We ran r2SCAN+rVV10 on polar orthorhombic (Pca21) Hf0.5Zr0.5O2 with Li on 6.25% of the cation sites and compensating vacancies on 4.69% of the O sites (stress-free, one quasi-random Hf15Zr15Li2O61 cell) (remark: the polar phase is strongly distorted) and found that its Z*(Li), mean is 1.16 e, its Z*(Hf), mean is 5.15 e, its Z*(Zr), mean is 5.27 e and its Z*(O), mean is -2.60 e.